Calculated properties

Task: estimate the r²SCAN+rVV10 result for the reaction AsH3(g) + H* → AsH2* + H2(g) (exchange with a surface group; the two bonds swap partners) at a surface Si atom on hydrogen-terminated Si(111) surface (periodic cell with a 1.15 nm² cross section).
Answer: newly formed As–Si bond distance in the final state 2.39 angstrom